{"formula": "the reactant complex of the gas-phase ligand exchange RhCl3 + GeH4 → RhHCl2 + GeH3Cl", "case": "singlet", "xc": "ωB97X-D3(BJ)", "r(Rh–Cl) of the scissile bond [Å]": 2.22, "rhodium-chlorine bond order from Mayer analysis for the bond that the reaction breaks": 1.02, "r(Ge–H) of the scissile bond [Å]": 1.64, "germanium-hydrogen bond order from Mayer analysis for the bond that the reaction breaks": 0.61, "distance between the Rh and H atoms that become bonded in the reaction [Å]": 1.86, "rhodium-hydrogen bond order from Mayer analysis for the bond that the reaction forms": 0.31}
{"formula": "transition state for the protolysis reaction RhCl3 + (CH3)2NNH2 → Rh(CH3N(CH3)NH)Cl2 + HCl in the gas phase", "case": "on the singlet surface", "xc": "ωB97X-D3(BJ)", "distance between the Rh and Cl atoms of the bond being broken [Å]": 2.51, "MBO of the breaking Rh–Cl bond": 0.45, "distance between the H and N atoms of the bond being broken [Å]": 1.46, "MBO of the breaking H–N bond": 0.21, "length of the forming Rh–N bond [Å]": 1.97, "BO_Mayer(Rh–N) of the forming bond": 1.32}
{"formula": "bimolecular gas-phase insertion step SiHCl + RhCl(CO)2 → Rh(SiHCl2)(CO)2", "xc": "ωB97X-D3(BJ)", "Rh–Cl bond distance (reacting bond, first reactant) [Å]": 2.24, "Rh-Cl Mayer BO (reacting bond, reactant 1)": 0.84, "q_Hirshfeld(Rh) in the first reactant [e]": 0.27}